First-principles data

bare (110)-oriented In0.5Ga0.5As substrate, etch step *AsH2 + *AsH → *As + AsH3(g) (AsH3 forming from AsH2 and a neighbouring AsH; once the site has reacted with 3 HCl), in-plane cell area of 1.46 nm²; rev-vdW-DF2//r2SCAN+rVV10 (remark: not checked against measurements; a higher saddle may lie on the way; the alloy is an ordered stand-in; the initial surface may have a lower form; the saddle covers only a later part of the step); E_act: 1.10 eV
unpassivated clean InAs(110) surface, reaction PH3(g) → PH2* + H* (dissociative adsorption; PH2 goes to the In atom and H to the As atom) at two bonded surface atoms (bare In and bare As), surface supercell of 1.57 nm²; RPBE//r2SCAN+rVV10 (remark: r2SCAN+rVV10 missed its lab check on barriers); E_a (relative to the adsorbed state): 1.36 eV; saddle-point energy relative to the separated reactants: 1.21 eV; energy barrier of the reverse step: 1.16 eV
clean monoclinic HfO2(001) surface, etch step CF3I(g) → CF3 (on 1 O) + I (on 2 Hf), with the surface's O-Hf and Hf-O formed, and O-Hf and Hf-O parted (CF3I breaking its C-I bond), cell area 1.06 nm²; HSE06-D3(BJ)//r2SCAN+rVV10 (remark: not checked against measurements; the surface is metastable, as it has a lower form); activation energy E_a, referenced to the adsorbed state: 1.89 eV; transition-state energy vs. reactants at infinite separation: 1.09 eV; E_b,rev: 4.46 eV; effective barrier, defined as the largest rise from any state to a later state: 1.89 eV
GaF3(01-12) with a single GaF3 unit added, ligand transfer F* + SiCl2(CH3)2 → Cl* + SiFCl(CH3)2, which hands Cl to the added Ga atom (originally bonded to 6 F), cell area 2.01 nm²; rev-vdW-DF2//r2SCAN+rVV10 (remark: r2SCAN+rVV10 missed its lab check on barriers; a bond has opened before the start, over an unknown barrier; a higher saddle may lie on the way; the barrier may be largely the molecule's release from another site); activation energy E_a, referenced to the adsorbed state: 1.12 eV; transition-state energy vs. reactants at infinite separation: 0.27 eV; reverse activation energy from the adsorbed products: 0.50 eV
otherwise H-terminated Si(110), reaction Cl* + H* → HCl(g) (recombinative desorption) at two top atoms that face each other across a trough (Si-Cl and Ge-H), surface supercell of 1.25 nm²; rev-vdW-DF2//r2SCAN+rVV10 (remark: r2SCAN+rVV10 missed its lab check on barriers); ΔE‡: 2.45 eV; reverse activation energy from the adsorbed products: -0.08 eV; overall activation energy, largest rise from any state to a later one, with desorption included: 2.75 eV
pristine (111) facet of bixbyite-phase Y2O3, etch step CH3F(g) → CH3 (on 1 O) + F (on 3 Y) (CH3F breaking its C-F bond), in-plane cell area of 1.94 nm²; r2SCAN+rVV10 (remark: not checked against measurements); forward barrier from the adsorbed state: 1.50 eV; relative TS energy (separated reactants = 0): 0.71 eV; E_a (reverse): 3.72 eV
monoclinic ZrO2(001) bearing 7.5 bridging OH per nm² (hydroxylated), reaction O-H* + WF6 → O-WF5* + HF (first ligand exchange), simulation cell of area 1.07 nm²; rev-vdW-DF2//r2SCAN+rVV10 (remark: r2SCAN+rVV10 missed its lab check on barriers); forward barrier from the adsorbed state: 0.87 eV; relative energy of the TS (separated reactants = 0): -0.27 eV; reverse activation energy relative to the adsorbed products: 1.40 eV; overall activation energy (maximum energy increase from any state to any later state, including desorption): 0.87 eV
amorphous Si2N2O with 1.7 NH2, 3.4 OH and 3.4 NH per nm², etch step (*NH)2(*O)Si(OH) + HF(g) + NH3(g) → (*NH)(*O)SiF(OH) + *NH2 + NH3(g) (HF breaking the Si-N back bond, with NH3 as the proton's relay), at the Si that starts bonded to O at 1.62, O at 1.66, N at 1.70 and N at 1.73 Å, whose 1.73 Å bond breaks, 1.18 nm² cell; rev-vdW-DF2//r2SCAN+rVV10 (remark: r2SCAN+rVV10 missed its lab check on barriers; a higher saddle may lie on the way; a proton is already shared or passed in the adsorbed state; its edge-sharing tetrahedra may be unusually reactive; one patch of a glass that a learned potential made; one site of one small amorphous model; the surface is metastable, as it has a lower form); forward barrier from the adsorbed state: 1.19 eV
pristine bixbyite Sc2O3(111) surface, ligand transfer O* + Hacac → O-H* + acac*, which hands acac to a top Sc atom (originally bonded to 5 O), cell area 1.67 nm²; RPBE//r2SCAN+rVV10 (remark: not checked against measurements; a lower path may exist); activation energy E_a, referenced to the adsorbed state: 0.10 eV; transition-state energy vs. reactants at infinite separation: 0.19 eV; E_b,rev: 0.63 eV; effective barrier, defined as the largest rise from any state to a later state: 0.19 eV
low-cristobalite SiO2(101) with 4.9 single silanol groups per square nanometre, reaction O-SiH2I* + H2O + H2O → O-SiH2(OH)* + HI + H2O (co-reactant's ligand exchange; following O-H* + SiH2I2 → O-SiH2I* + HI; the grafted Si is bonded to one O of the surface), surface supercell of 1.63 nm²; RPBE//r2SCAN+rVV10 (remark: r2SCAN+rVV10 missed its lab check on barriers; a higher saddle may lie on the way); forward activation energy, maximum minimum-to-transition-state rise: 0.90 eV; reverse activation barrier, largest minimum-to-saddle rise: 0.73 eV
Ru(10-10) with 9.8 F/nm² on the terrace, etch step *RuO2 + *F → RuO2F(g) (the Ru is an adatom, and takes F from the terrace), cell area 0.92 nm²; RPBE//r2SCAN+rVV10 (remark: not checked against measurements; its electronic state is in doubt; r2SCAN+rVV10's magnetism here may be an artefact); kinetic barrier: 0.04 eV; reverse activation energy from the adsorbed products: 0.05 eV
(100) LiF, ligand transfer F* + SiCl2(CH3)2 → Cl* + SiFCl(CH3)2, which hands Cl to a top Li atom (originally bonded to 5 F), cell area 1.18 nm²; HSE06-D3(BJ)//r2SCAN+rVV10 (remark: r2SCAN+rVV10 missed its lab check on barriers; a lower path may exist); activation energy E_a, referenced to the adsorbed state: 0.91 eV; transition-state energy vs. reactants at infinite separation: 0.28 eV; reverse barrier height referenced to an intermediate: 0.32 eV
Ge(110) surface with each topmost Ge atom bonded to one H atom, etch step (*Ge)(*GeH)GeF2 + HCl(g) → (*GeH)GeClF2 + *GeH (HCl breaking the Ge-Ge back bond; once the site has reacted with 1 HF), in-plane cell area of 1.36 nm²; RPBE//r2SCAN+rVV10 (remark: r2SCAN+rVV10 missed its lab check on barriers); forward barrier from the adsorbed state: 1.77 eV; relative TS energy (separated reactants = 0): 1.78 eV; E_a (reverse): 2.35 eV
(111) face of silicon with all top-layer atoms singly terminated by OH, etch step (*Si)3Si(OH) + H2O(g) → (*Si)2Si(OH)2 + *SiH (H2O breaking the Si-Si back bond), in-plane cell area of 1.15 nm²; rev-vdW-DF2//r2SCAN+rVV10 (remark: r2SCAN+rVV10 missed its lab check on barriers); forward barrier from the adsorbed state: 1.86 eV; relative TS energy (separated reactants = 0): 1.05 eV; E_a (reverse): 1.48 eV
hybrid organosilica glass (SiCOH) with CH2 substituted for one in four bridging oxygens (simulation cell Si32C16O48H32), reaction Si-C + CH3OH → Si-OCH3 + H-C of one molecule with one Si-C bond, for the bond that gave the lowest TS in the search; r2SCAN+rVV10 (remark: barely checked against measurements; the glass is a bond-switching model; probably about 0.2 eV too low, to judge by coupled cluster on molecules); energy barrier relative to the most stable pre-reaction complex at the bond: 1.75 eV
vitreous Zr2Al2O7, reaction Zr-O + NH3 → Zr-NH2 + H-O of one molecule with one Zr-O bond, for the bond that gave the lowest TS in the search; r2SCAN on r2SCAN+rVV10 geometries (remark: barely checked against measurements; a learned potential made the glass; probably about 0.2 eV too low, to judge by coupled cluster on molecules; the search is unsure in glasses with a metal; the attacked bond doesn't fully break); energy barrier relative to the most stable pre-reaction complex at the bond: 1.27 eV
β-Si3N4(0001) with respective NH2 and NH surface densities of 6.0 and 6.0 nm⁻², reaction N-ZrCl(NH2)2* + NH3 → N-Zr(NH2)3* + HCl (co-reactant's ligand exchange; following N-H* + ZrCl4 → N-ZrCl3* + HCl and then N-ZrCl3* + NH3 → N-ZrCl2(NH2)* + HCl and then N-ZrCl2(NH2)* + NH3 → N-ZrCl(NH2)2* + HCl; the grafted Zr is bonded to one N and three NH2 of the surface), simulation cell of area 1.50 nm²; RPBE//r2SCAN+rVV10 (remark: r2SCAN+rVV10 missed its lab check on barriers); forward barrier from the adsorbed state: 0.97 eV; relative energy of the TS (separated reactants = 0): 0.78 eV; reverse energy barrier starting from an intermediate: 0.82 eV; overall activation energy (maximum energy increase from any state to any later state, including desorption): 1.77 eV
TiN(111) surface with every next-layer N site taken by O and H bound to one O in three, reaction O-H* + WF6 → O-WF5* + HF (first ligand exchange), surface supercell of 0.93 nm²; r2SCAN+rVV10 (remark: this method missed its lab check on barriers); E_a (relative to the adsorbed state): 0.63 eV; saddle-point energy relative to the separated reactants: -0.34 eV; reverse activation energy from the adsorbed products: 0.33 eV; overall activation energy, largest rise from any state to a later one, with desorption included: 0.79 eV
otherwise adsorbate-free GaN(10-10) surface, reaction GaCl2* + H* → GaCl* + HCl(g) (elimination from an adsorbed fragment; the group's Cl leaves with the other site's H) at two bonded surface atoms (Ga-H and N-GaCl2), surface supercell of 1.32 nm²; RPBE//r2SCAN+rVV10 (remark: not checked against measurements; the products lie above the transition state; the saddle covers only part of the step; the surface rearranged as it relaxed); ΔE‡: 0.68 eV; overall activation energy, largest rise from any state to a later one, with desorption included: 1.15 eV
unpassivated clean GaAs(110) surface, reaction Te(C2H5)2(g) → TeC2H5* + C2H5* (dissociative adsorption; TeC2H5 goes to the Ga atom and C2H5 to the As atom) at two bonded surface atoms (bare Ga and bare As), surface supercell of 1.35 nm²; rev-vdW-DF2//r2SCAN+rVV10 (remark: r2SCAN+rVV10 missed its lab check on barriers); E_a (relative to the adsorbed state): 1.69 eV; saddle-point energy relative to the separated reactants: 0.46 eV; energy barrier of the reverse step: 1.82 eV
amorphous ZrF4, ligand transfer F* + SiCl2(CH3)2 → Cl* + SiFCl(CH3)2, which hands Cl to a top Zr atom (originally bonded to 6 F), 1.39 nm² cell; HSE06-D3(BJ)//r2SCAN+rVV10 (remark: r2SCAN+rVV10 missed its lab check on barriers; one site of one small amorphous model); activation energy E_a, referenced to the adsorbed state: 0.70 eV; transition-state energy vs. reactants at infinite separation: 0.14 eV; reverse activation energy from the adsorbed products: 0.97 eV; overall energy barrier, desorption included (largest energy rise from any state to any later state): 0.70 eV
amorphous form of HfF4, ligand transfer F* + AlH(CH3)2 → H* + AlF(CH3)2, which hands H to a top Hf atom (originally bonded to 6 F), cell area 1.39 nm²; RPBE//r2SCAN+rVV10 (remark: r2SCAN+rVV10 missed its lab check on barriers; a lower path may exist; one site of one small amorphous model; the barrier may be largely the molecule's release from another site); activation energy E_a, referenced to the adsorbed state: 1.17 eV; transition-state energy vs. reactants at infinite separation: 0.07 eV; reverse activation energy from the adsorbed products: 0.46 eV; overall energy barrier, desorption included (largest energy rise from any state to any later state): 1.46 eV
clean anatase TiO2 (101) slab, ligand transfer O* + CF4 → O-CF3* + F*, which hands F to a top Ti atom (originally bonded to 5 O), cell area 1.55 nm²; HSE06-D3(BJ)//r2SCAN+rVV10 (remark: not checked against measurements); activation energy E_a, referenced to the adsorbed state: 2.66 eV; transition-state energy vs. reactants at infinite separation: 2.43 eV; E_b,rev: 3.63 eV; effective barrier, defined as the largest rise from any state to a later state: 2.66 eV
hydroxyl-covered β-Ga2O3(010) surface bearing 5.8 terminal and 5.8 bridging OH groups nm⁻², reaction O-SnBr3* + H2O → O-SnBr2(OH)* + HBr (co-reactant's ligand exchange; following O-H* + SnBr4 → O-SnBr3* + HBr; the grafted Sn is bonded to one O and two OH of the surface), surface supercell of 1.37 nm²; RPBE//r2SCAN+rVV10 (remark: r2SCAN+rVV10 missed its lab check on barriers; a higher saddle may lie on the way; a lower path may exist; the barrier may be largely the molecule's release from another site; the saddle covers only part of the step); E_a (relative to the adsorbed state): 0.77 eV; saddle-point energy relative to the separated reactants: 0.62 eV; overall activation energy, largest rise from any state to a later one, with desorption included: 0.77 eV
hydroxylated cubic bixbyite In2O3(111) with 3.4 bridging OH groups per nm², reaction O-H* + SnMe(NMe2)3 → O-SnMe(NMe2)2* + HNMe2 (first ligand exchange), surface supercell of 1.78 nm²; RPBE//r2SCAN+rVV10 (remark: r2SCAN+rVV10 missed its lab check on barriers; a barrierless path may exist; the saddle may be that of another motion); transition-state energy relative to an intermediate: 0.19 eV; saddle-point energy relative to the separated reactants: 1.35 eV; reverse activation energy from the adsorbed products: 0.52 eV
vitreous ZnSnO3, reaction Zn-O + H2O → Zn-OH + H-O of one molecule with one Zn-O bond, one representative 2.06 Å bond forming angles of 86°, 109° and 118° at O, with 4 O ligands on the attacked Zn and 3 Zn and 1 Sn on the leaving O; PBE0-D3(BJ) on r2SCAN+rVV10 geometries (remark: barely checked against measurements; a learned potential made the glass; other bonds change too; probably about 0.2 eV too low, to judge by coupled cluster on molecules; the search is unsure in glasses with a metal; includes the molecule's move from another atom, where it may react more easily); energy barrier relative to the most stable pre-reaction complex at the bond: 0.27 eV
amorphous silicon oxycarbide with 9% C and no H (modelled as Si42C10O64), reaction Si-O + HBr → Si-Br + H-O of one molecule with one Si-O bond, at the bond with the lowest transition state found; r2SCAN+rVV10 (remark: barely checked against measurements; the glass is a bond-switching model; probably about 0.2 eV too low, to judge by coupled cluster on molecules); energy barrier relative to the most stable pre-reaction complex at the bond: 0.52 eV
(0001) LaF3, ligand transfer F* + SiHCl3 → Cl* + SiHFCl2, which hands Cl to a top La atom (originally bonded to 9 F), cell area 1.33 nm²; r2SCAN+rVV10 (remark: this method missed its lab check on barriers; a higher saddle may lie on the way; other bonds change too); activation energy E_a, referenced to the adsorbed state: 0.22 eV; transition-state energy vs. reactants at infinite separation: -0.54 eV; reverse activation energy from the adsorbed products: 0.61 eV
stepped (000-1) surface of 4H-SiC (bilayer step height), all other surface sites capped by H, reaction SiH2Cl* + H* → SiH2* + HCl(g) (elimination from an adsorbed fragment; the group's Cl leaves with the other site's H, and its Si atom bonds to that site) at an atom of a step's edge and a top atom bonded to it (Si-SiH2Cl and C-H), surface supercell of 2.62 nm²; rev-vdW-DF2//r2SCAN+rVV10 (remark: not checked against measurements); ΔE‡: 2.75 eV; reverse activation energy from the adsorbed products: 0.15 eV; overall activation energy, largest rise from any state to a later one, with desorption included: 2.90 eV
otherwise adsorbate-free InP(110) surface, reaction Cl* + H* → HCl(g) (recombinative desorption) at two top atoms that face each other across a trough (In-Cl and P-H), surface supercell of 1.47 nm²; HSE06-D3(BJ)//r2SCAN+rVV10 (remark: r2SCAN+rVV10 missed its lab check on barriers; the saddle may be that of another motion); ΔE‡: 1.02 eV; reverse activation energy from the adsorbed products: 0.01 eV; overall activation energy, largest rise from any state to a later one, with desorption included: 1.40 eV
hydroxylated α-Al2O3(0001), with 15.3 bridging OH per nm², reaction O-H* + In(acac)3 → O-In(acac)2* + Hacac (first ligand exchange), simulation cell of area 1.37 nm²; RPBE//r2SCAN+rVV10 (remark: r2SCAN+rVV10 missed its lab check on barriers; a higher saddle may lie on the way; crowded by its periodic images); forward barrier from the adsorbed state: 1.48 eV; relative energy of the TS (separated reactants = 0): 2.67 eV; reverse activation energy relative to the adsorbed products: 0.49 eV
otherwise clean GaN(10-10), with one Si atom in the nearest like top site that isn't bonded to the site, reaction CH3* + H* → CH4(g) (recombinative desorption) at two bonded surface atoms (Ga-CH3 and N-H), 1.32 nm² cell; rev-vdW-DF2//r2SCAN+rVV10 (remark: r2SCAN+rVV10 missed its lab check on barriers); ΔE‡: 2.33 eV; reverse activation energy from the adsorbed products: 1.02 eV